Task: estimate the DFT-PBEsol result for V3Ag2 (I4/mmm).
Answer: E_f 0.13 eV atom⁻¹

Task: estimate the DFT-PBEsol result for TiTa₂W₈ (C2/m, monoclinic).
Answer: cell volume per atom 15.9 Å3/atom

Task: estimate the mTASK result for Si substituting for N (site 4 of 5) in ScAl4N5 (Cm) (1 in 15).
Answer: total magnetization of the cell 1 μ_B and highest spin moment of any atom 0.262 μ_B

Task: estimate the DFT-r2SCAN result for NbAu₂ (Cmmm, orthorhombic).
Answer: compression modulus 197 GPa

Task: estimate the DFT (LDA) result for a (112̄0) slab of Nb₄AgSnC₂ (P6̄m2, hexagonal) (film thickness 6.3 Å) (remark: doubtful: it includes the strain energy of another functional's geometry).
Answer: E_surf 2.51 J/m^2

Task: estimate the DFT-r2SCAN result for a (100) slab of In₃Al₂AsSb₄ (C2, monoclinic) (film thickness 19.8 Å).
Answer: ionization potential 4.89 eV

Task: estimate the vdW-DF-cx result for a (112̄0) slab of IrRh₂Pt (R3̄m, rhombohedral) (film thickness 8.1 Å).
Answer: DOS within ~0.2 eV of EF 1.582 states/eV per atom

Q: What does r²SCAN+SOC give for a neutral C vacancy (site 1 of 4) in Hf6TiC7 (R-3m) (42-atom cell, from the pure elements) (remark: doubtful: it includes the strain energy of another functional's geometry)?
A: The defect formation enthalpy ΔHf is 0.95 eV.

Q: What does mBEEF give for LiNi2Si (Fm-3m)?
A: The DOS within ~0.2 eV of EF is 0.574 states/eV per atom and the avg. Fermi velocity vF is 5.104 10⁵ m/s.

Task: estimate the DFT-r2SCAN result for neutral W_Se (site 3 of 6) in a sheet of PdZrWSe₆ (27-atom supercell).
Answer: thickness between the outermost atoms 4.147 angstrom and maximum host-atom displacement 0.685 angstrom

Q: What does DFT-r2SCAN give for a (010) slab of VCr₅ (Cmmm, orthorhombic) (film thickness 12.0 Å)?
A: The ⟨dNN⟩ is 2.427 angstrom, the slab thickness between the outermost nuclei is 10.07 angstrom and the minimum nearest-neighbour distance is 2.388 angstrom.

Q: What does DFT-PBEsol give for the (101) surface of Fe2Pt2Ni3 (I4/mmm) (7.8 Å film)?
A: The work function φ is 4.77 eV.

Q: What does DFT-PBEsol give for the (110) surface of Nb6CP2 (C2/m) (9.5 Å film)?
A: The DOS within ~0.2 eV of EF is 0.782 states/eV per atom.

Q: What does DFT-r2SCAN give for Br_N (site 2 of 2) in Al₈C₃N₄ (R3̄m, rhombohedral) (x_Br = 25%)?
A: The DOS within ~0.4 eV of EF is 0.108 states/eV per atom.

Task: estimate the DFT-HSE06 result for a neutral Hg vacancy in Cd2HgZnSe4 (Amm2) (32-atom cell) (remark: doubtful: the moment doesn't fit the electron count, so bands are partly filled on this k-mesh).
Answer: calculated max. energy gap near EF 0.981 eV, calculated occupied-unoccupied gap 0.000 eV, total magnetization of the cell 1.747 μ_B and highest spin moment of any atom 0.255 μ_B

Task: estimate the DFT-PBEsol result for a (110) slab of Ba₂IrAuGe (P4/nmm, tetragonal) (film thickness 4.3 Å).
Answer: E_surf 0.70 J/m^2

Q: What does DFT-PBEsol give for Sr₂HgO₂Br₂ (C2/m, monoclinic)?
A: The calculated max. energy gap near EF is 3.271 eV and the calculated occupied-unoccupied gap is 3.271 eV.

Task: estimate the DFT-PBEsol result for Pt12GaPbAl2 (I4/mmm).
Answer: polycrystalline longitudinal sound velocity 4.366 km s⁻¹, aggregate shear-wave velocity VS 2.132 km s⁻¹ and θD from elastic constants 288.0 K

Q: What does DD-RSH-CAM give for AcOCl (P4/nmm)?
A: The calculated max. energy gap near EF is 7.012 eV and the calculated occupied-unoccupied gap is 7.012 eV.

Q: What does DFT-PBEsol give for neutral Rh_Li in LiScRhSb (F4̄3m, cubic) (64-atom supercell)?
A: The total magnetization of the cell is 1.996 μ_B and the highest spin moment of any atom is 0.683 μ_B.

Task: estimate the DFT-r2SCAN result for neutral Vac_O in OsTlO₃ (R3̄, rhombohedral) (40-atom host supercell, chemical potentials taken from the elemental phases) (remark: doubtful).
Answer: defect formation enthalpy ΔHf 2.34 eV

Task: estimate the DFT-r2SCAN result for Cd_Zn in Mg₂ScZn (P4mm, tetragonal) (1 in every 8 substituted).
Answer: substitutional energy 0.20 eV

Task: estimate the DFT-HSE06 result for a neutral O vacancy (5-fold site) in Ba2LuBiO6 (C2/m) (30-atom cell) (remark: doubtful: the cell, or its vacuum, may be too small for this result).
Answer: calculated max. energy gap near EF 2.427 eV and calculated occupied-unoccupied gap 2.427 eV

Task: estimate the DFT-r2SCAN result for SnGeSi₂O₈ (Pm, monoclinic).
Answer: unit-cell parameter a 4.355 angstrom, b 2.863 angstrom, length of lattice vector c 8.863 angstrom and conventional unit-cell parameter β 90.11 degrees

Task: estimate the DFT-HSE06 result for neutral Ga_P (site 2 of 2) in InGa₅P₂As₄ (Pmm2, orthorhombic) (24-atom supercell) (remark: doubtful: the moment doesn't fit the electron count, so bands are partly filled on this k-mesh).
Answer: calculated max. energy gap near EF 0.698 eV, calculated occupied-unoccupied gap 0.000 eV, total magnetization of the cell 1.25 μ_B and highest spin moment of any atom 0.233 μ_B

Q: What does mBEEF give for Ga substituting for Si in a sheet of SiS2 (11.1% Ga)?
A: The work function φ is 6.83 eV.

Q: What does DFT-PBEsol give for W substituting for V in K3VO8 (I-42m) (1 in 4)?
A: The total magnetization of the cell is 1 μ_B and the highest spin moment of any atom is 0.272 μ_B.

Q: What does SOGGA give for S_Se in Ag₅Se (P6̄2m, hexagonal) (1 in every 6 substituted)?
A: The DOS within ~0.4 eV of EF is 0.208 states/eV per atom.

Task: estimate the DFT-HSE06 result for a (112̄0) slab of RbGeSbBr₆ (P312, trigonal) (film thickness 7.2 Å).
Answer: electron affinity (EA) 3.25 eV

Q: What does BEEF-vdW give for Cd_Ga (site 1 of 6) in Ga₂NP (Cm, monoclinic) (1 in every 12 substituted) (remark: doubtful: it includes the strain energy of another functional's geometry)?
A: The substitutional energy is 1.45 eV.

Task: estimate the DFT-r2SCAN result for Rb₂NaLiTe₂ (P4̄m2, tetragonal).
Answer: unit-cell parameter a 5.095 angstrom and length of lattice vector c 8.144 angstrom

Task: estimate the DFT-HSE06 result for Ti₃WMo₂B₄ (Amm2, orthorhombic).
Answer: DOS within ~0.4 eV of EF 0.262 states/eV per atom